First-principles data

We ran SCAN on BaMg₂AsBi in Cm (Cm ordered phase, 61% dissimilar pairs) and found that its calculated band gap is 1.07 eV.
When Zr₂PtNi₃Si₄ in P4̄m2 is calculated with AM05, the calculated band gap is 0.00 eV.
We ran HSE06+D3 on Kr in Fm3̄m and found that its calculated band gap is 8.65 eV. Experiment gives Kr (solid, Fm-3m) a band gap of 11.61 eV.
When NaAu₃ZrTe₄ in P4̄2m ((100)-plane biaxial strain: -3.6%, cell clamped out of plane) is calculated with HSE06 hybrid DFT, the calculated band gap is 1.43 eV.
When CS₂ in P4₂/mnm is calculated with rVV10, the calculated band gap is 2.60 eV.
When Mg₂SnSiN₄ in I4̄ (biaxial ε∥ = -3%, (001) plane) is calculated with HSE06 hybrid DFT, the calculated band gap is 3.62 eV.
When Sn₂As₂Te₅ in P3̄m1 (P3̄m1 ordered phase, 14% dissimilar pairs) is calculated with r2SCAN+rVV10, the calculated band gap is 0.00 eV.
When Hf₄Ni₃ in P6/mmm is calculated with BEEF-vdW, the calculated band gap is 0.00 eV.